Computed values

With a mean-field microkinetic model on r2SCAN+rVV10//rev-vdW-DF2 (worse than guessing on published processes), we obtain for thermal atomic layer deposition of Cu on Cu(111) with Cu(P(CH₃)₃)(C5H5) as precursor and NH₃ as co-reactant (doses: 10 Pa for 2 s then 100 Pa for 10 s, with 5 s purges) (remark: this model missed its lab check; the precursor already loosens a ligand as it lands; the model has no sink for the precursor's carbon, so any that stays limits growth; no growth of Cu, with solid C favoured; that may be false, as this functional puts deposition too far uphill; not yet steady) a net areal density of Cu atoms added per cycle at 300 °C of 0.019 atoms/nm².